Q: What does PBEsol ΔSCF on r2SCAN+rVV10 geometries give for a surface Cu atom (bonded to 9 Cu, and to I of the adsorbate; level with the adsorbate-free surface's top heavy atom; one of 10 alike) beside reacted SnI4 (split into I2Sn (on Cu) and 2 × I (on Cu)) on bare Cu(111) (coverage 1.14 per nm²) (remark: its lab check passed, but had no case like this; other products may be lower)?
A: The Cu 2p3/2 XPS peak position on a Fermi-referenced binding-energy scale calibrated with one measured line is 932.72 eV and the Cu 2p3/2 binding energy shift relative to the substrate peak is -0.09 eV.